Computed values

crystal & space group & system & functional & result \\
\hline
K8CsBr & P3m1, #156 & - & r2SCAN & phonon-limited resistivity at 300 K along the best direction 4.86 μΩ cm; ratio of the highest to the lowest resistivity by direction 39.19; phonon-limited resistivity at 77 K by Ziman's formula in r2SCAN 1.69 μΩ cm; rise of the phonon-limited resistivity with temperature at 300 K in r2SCAN 0.338 % per K; Drude lifetime of the electrons at 300 K in r2SCAN 65.5 fs; plasma energy in r2SCAN 3.22 eV \\
PdLa5Se4 & I4/mmm, #139 & - & r2SCAN & phonon-limited resistivity at 300 K along the best direction 46.21 μΩ cm \\
Be5Ni3Co & I4mm, #107 & - & PBEsol & phonon-limited resistivity at 300 K along the best direction 9.47 μΩ cm; ratio of the highest to the lowest resistivity by direction 1.47; phonon-limited resistivity at 77 K by Ziman's formula 0.85 μΩ cm; rise of the phonon-limited resistivity with temperature at 300 K 0.447 % per K; Drude lifetime of the electrons at 300 K 22.1 fs; plasma energy in PBEsol 4.57 eV \\
Mg2InB2 & P63/mmc & spin-orbit: if heavy & r2SCAN & phonon-limited resistivity at 300 K along the best direction 8.73 μΩ cm; ratio of the highest to the lowest resistivity by direction 5.09; phonon-limited resistivity at 77 K by Ziman's formula in r2SCAN, with any correction for spin-orbit coupling 2.12 μΩ cm; rise of the phonon-limited resistivity with temperature at 300 K in r2SCAN, with any correction for spin-orbit coupling 0.384 % per K; Drude lifetime of the electrons at 300 K in r2SCAN, with any correction for spin-orbit coupling 11.4 fs; plasma energy in r2SCAN, with any correction for spin-orbit coupling 5.99 eV \\
TiMnB4 & P6/mmm & - & PBEsol & phonon-limited resistivity at 300 K along the best direction 23.22 μΩ cm; size of the mean spin polarisation of a current that phonons alone scatter 0.00 %; largest spin polarisation along any direction of a current that phonons alone scatter 0.00 % \\
PdNiFe2 & P4/mmm, #123 & - & PBEsol & phonon-limited resistivity at 300 K along the best direction 2.25 μΩ cm; mean spin polarisation of a current that phonons alone scatter 85 %; size of the mean spin polarisation of a current that phonons alone scatter 85 %; largest spin polarisation along any direction of a current that phonons alone scatter 86 % \\
AlYSi & Cmcm, #63 & - & PBEsol & phonon-limited resistivity at 300 K along the best direction 12.42 μΩ cm; ratio of the highest to the lowest resistivity by direction 2.43; phonon-limited resistivity at 77 K by Ziman's formula 1.81 μΩ cm; rise of the phonon-limited resistivity with temperature at 300 K 0.391 % per K; Drude lifetime of the electrons at 300 K 16.5 fs; plasma energy in PBEsol 4.19 eV \\
ZnNi5Fe4 & P4/m, #83 & - & PBEsol & phonon-limited resistivity at 300 K along the best direction 3.77 μΩ cm; mean spin polarisation of a current that phonons alone scatter 88 %; size of the mean spin polarisation of a current that phonons alone scatter 88 %; largest spin polarisation along any direction of a current that phonons alone scatter 93 % \\
MnAg3 & I4/mmm & - & PBEsol & phonon-limited resistivity at 300 K along the best direction 6.23 μΩ cm; size of the mean spin polarisation of a current that phonons alone scatter 0.00 %; largest spin polarisation along any direction of a current that phonons alone scatter 0.00 % \\
PdNi8 & I4/mmm, #139 & - & PBEsol & phonon-limited resistivity at 300 K along the best direction 2.08 μΩ cm; mean spin polarisation of a current that phonons alone scatter 78 %; size of the mean spin polarisation of a current that phonons alone scatter 78 %; largest spin polarisation along any direction of a current that phonons alone scatter 79 % \\
InTi2C MAX phase & - & - & PBEsol & phonon-limited resistivity at 300 K along the best direction 8.35 μΩ cm; ratio of the highest to the lowest resistivity by direction 4.71; phonon-limited resistivity at 77 K by Ziman's formula 1.01 μΩ cm; rise of the phonon-limited resistivity with temperature at 300 K 0.430 % per K; Drude lifetime of the electrons at 300 K 34.3 fs; plasma energy in PBEsol 3.55 eV \\
TiCu4Si & Cmcm & spin-orbit: if heavy & r2SCAN & phonon-limited resistivity at 300 K along the best direction 9.32 μΩ cm; ratio of the highest to the lowest resistivity by direction 1.60; phonon-limited resistivity at 77 K by Ziman's formula in r2SCAN, with any correction for spin-orbit coupling 1.41 μΩ cm; rise of the phonon-limited resistivity with temperature at 300 K in r2SCAN, with any correction for spin-orbit coupling 0.381 % per K; Drude lifetime of the electrons at 300 K in r2SCAN, with any correction for spin-orbit coupling 19.9 fs; plasma energy in r2SCAN, with any correction for spin-orbit coupling 4.71 eV \\
Y2N & R-3m & - & r2SCAN & phonon-limited resistivity at 300 K along the best direction 34.68 μΩ cm \\
Zr11KN12 & P-3m1, #164 & - & PBEsol & phonon-limited resistivity at 300 K along the best direction 21.21 μΩ cm; ratio of the highest to the lowest resistivity by direction 111.76; phonon-limited resistivity at 77 K by Ziman's formula 2.66 μΩ cm; rise of the phonon-limited resistivity with temperature at 300 K 0.437 % per K; Drude lifetime of the electrons at 300 K 6.2 fs; plasma energy in PBEsol 4.98 eV \\
NiAs-type CrTe & P6_3/mmc, #194 & - & PBEsol & phonon-limited resistivity at 300 K along the best direction 23.60 μΩ cm; mean spin polarisation of a current that phonons alone scatter 6 %; size of the mean spin polarisation of a current that phonons alone scatter 6 %; largest spin polarisation along any direction of a current that phonons alone scatter 12 % \\
Fe2Al & P-3m1 & - & PBEsol & phonon-limited resistivity at 300 K along the best direction 7.30 μΩ cm; mean spin polarisation of a current that phonons alone scatter 66 %; size of the mean spin polarisation of a current that phonons alone scatter 66 %; largest spin polarisation along any direction of a current that phonons alone scatter 71 % \\
La2CaSi2S2 & R-3m, #166 & - & r2SCAN & phonon-limited resistivity at 300 K along the best direction 24.57 μΩ cm \\
PtNiCo & Imm2, #44 & - & PBEsol & phonon-limited resistivity at 300 K along the best direction 3.08 μΩ cm; mean spin polarisation of a current that phonons alone scatter 83 %; size of the mean spin polarisation of a current that phonons alone scatter 83 %; largest spin polarisation along any direction of a current that phonons alone scatter 87 % \\
Al5Au3Lu2 & Cmc2_1, #36 & - & r2SCAN & phonon-limited resistivity at 300 K along the best direction 12.87 μΩ cm; ratio of the highest to the lowest resistivity by direction 8.60; phonon-limited resistivity at 77 K by Ziman's formula in r2SCAN 4.24 μΩ cm; rise of the phonon-limited resistivity with temperature at 300 K in r2SCAN 0.367 % per K; Drude lifetime of the electrons at 300 K in r2SCAN 15.3 fs; plasma energy in r2SCAN 3.51 eV \\
Ca2Na2N & R-3m, #166 & - & r2SCAN & phonon-limited resistivity at 300 K along the best direction 4.33 μΩ cm \\
Sc2CBr & R-3m, #166 & spin-orbit: if heavy & r2SCAN & phonon-limited resistivity at 300 K along the best direction 36.13 μΩ cm; ratio of the highest to the lowest resistivity by direction 11.77; phonon-limited resistivity at 77 K by Ziman's formula in r2SCAN, with any correction for spin-orbit coupling 3.71 μΩ cm; rise of the phonon-limited resistivity with temperature at 300 K in r2SCAN, with any correction for spin-orbit coupling 0.440 % per K; Drude lifetime of the electrons at 300 K in r2SCAN, with any correction for spin-orbit coupling 9.6 fs; plasma energy in r2SCAN, with any correction for spin-orbit coupling 3.13 eV \\
Pd3Fe & P6_3/mmc, #194 & - & PBEsol & phonon-limited resistivity at 300 K along the best direction 4.05 μΩ cm; mean spin polarisation of a current that phonons alone scatter 92 %; size of the mean spin polarisation of a current that phonons alone scatter 92 %; largest spin polarisation along any direction of a current that phonons alone scatter 92 % \\
AlMnSi & P4/nmm, #129 & - & PBEsol & phonon-limited resistivity at 300 K along the best direction 31.28 μΩ cm; mean spin polarisation of a current that phonons alone scatter 84 %; size of the mean spin polarisation of a current that phonons alone scatter 84 %; largest spin polarisation along any direction of a current that phonons alone scatter 94 % \\
Ti2ScB6 & P6/mmm, #191 & spin-orbit: if heavy & r2SCAN & phonon-limited resistivity at 300 K along the best direction 6.66 μΩ cm; ratio of the highest to the lowest resistivity by direction 1.87; phonon-limited resistivity at 77 K by Ziman's formula in r2SCAN, with any correction for spin-orbit coupling 0.18 μΩ cm; rise of the phonon-limited resistivity with temperature at 300 K in r2SCAN, with any correction for spin-orbit coupling 0.556 % per K; Drude lifetime of the electrons at 300 K in r2SCAN, with any correction for spin-orbit coupling 32.5 fs; plasma energy in r2SCAN, with any correction for spin-orbit coupling 4.37 eV \\